Within hybrid DFT (HSE06), substitutional Co on the Al site in rhombohedral AlLaO<sub>3</sub> (net spin 0 μB at charge 0 and 1 μB at charge -1, in a metastable form at charge -1) (remark: a lower electronic state was found; such values missed their lab check) is found to have a full width at half maximum of the emission band at 0 K for electron capture at charge 0 of 0.65 eV and an emission FWHM at 0 K for hole capture in charge state -1 of 0.61 eV. Substitutional B on the Ga site complexed with the N self-interstitial in wurtzite GaN in P6<sub>3</sub>mc (charge -1, Cs symmetry, local vibrational mode: the 6th highest of 10, in a phonon gap) was studied in DFT (r2SCAN), where its proportion of the vibrational mode's kinetic energy localised on the nitrogen of the defect equals 0.21, its squared amplitude of the normalised mass-weighted eigenvector on one N atom at a distance of 1.65 Å from the defect B equals 0.17, its proportion of the vibrational mode's kinetic energy localised on the boron of the defect equals 0.15, its squared amplitude of the normalised mass-weighted eigenvector on one N atom at a distance of 1.69 Å from the defect B equals 0.11, its squared amplitude of the normalised mass-weighted eigenvector on one N atom at a distance of 1.70 Å from the defect B equals 0.10 and its fraction of the mode's kinetic energy on one N atom 1.48 Å from the defect N atom equals 0.04.